First-principles data

When a single Co adatom at a close-packed step of Mo(110) is calculated with RPBE (remark: the same calculation in r2SCAN+rVV10 missed its lab check on barriers; functionals disagree on its spin), the terrace hopping barrier, upper terrace is 0.465 eV, the diffusion barrier for hopping along the lower step edge is 0.481 eV, the Ea for step descent by hopping (initial state at the upper step edge) is 0.857 eV, the ES barrier for descent by hopping, E_saddle(step) − E_saddle(terrace) is 0.614 eV, the step-edge exchange barrier for downward transport, referenced to the adatom at the upper edge is 0.895 eV and the Ehrlich–Schwoebel barrier for exchange (step-descent saddle energy minus terrace saddle energy) is 0.652 eV.

When an N atom (in C9H17N2Zr; bonded to 2 C and Zr, and to Hf of the surface) of the adsorbed product of the step O-H* + ZrCp(NMe2)3 → O-Zr(C5H5)(NMe2)2* + HNMe2 on a-HfO2 with OH coverage of 6.7 nm⁻² (coverage 0.84 per nm²) is calculated with HSE06 ΔSCF on r²SCAN+rVV10 geometries (remark: its lab check passed, but had no case like this; one small patch, and a learned potential made the glass; the product may have lower forms), the N 1s BE (vs. E_vac of the adsorbate-free surface, one-point calibration to experiment) is 402.39 eV.